First-principles data

tetragonal MnFe3 [No. 123], (110)-oriented surface, 5.9 Å film by PBEsol (remark: doubtful) => average nearest-neighbour interatomic distance 2.380 Å, separation of the film's two opposite outermost atomic planes 3.946 Å, minimum interatomic distance 2.351 Å